Calculated properties

Task: estimate the r2SCAN meta-GGA result for WMo2 (P-3m1) (+2.4% uniaxial strain along [0001]).
Answer: density of states N(E) averaged over approximately E_F ± 0.2 eV 0.497 states/eV per atom, mean magnitude of the group velocity on the Fermi surface 8.073 10⁵ m/s, strain energy 9.067 meV/atom and uniaxial tensile stress (negative in compression) 7.053 GPa

Q: What does DFT (PBEsol) give for La2AlNiO6 (P4/mmm)?
A: The density of states N(E) averaged over approximately E_F ± 0.2 eV is 0.099 states/eV per atom and the spin polarization near the Fermi level is 0.50 %.

Task: estimate the SCAN result for CrTiHfN3 (I4mm).
Answer: density of states N(E) averaged over approximately E_F ± 0.2 eV 0.320 states/eV per atom, spin polarization near the Fermi level -24.22 % and largest local spin magnetic moment μ_spin 2.429 μ_B

Q: What does DFT (PBEsol) give for Ti2VMoN2 (Imm2) (+1% uniaxial strain along [010])?
A: The density of states N(E) averaged over approximately E_F ± 0.2 eV is 0.721 states/eV per atom, the strain energy is 1.269 meV/atom and the uniaxial tensile stress (negative in compression) is 3.733 GPa.